Calculated properties

SnSrO₃ (Imma) (+2.25% shear deformation between [010] and [100]) was studied in r2SCAN+D3(BJ), where its static permittivity equals 17.2. Experiment gives unstrained SnSrO3 (Pnma) a static permittivity of 12 (ceramic).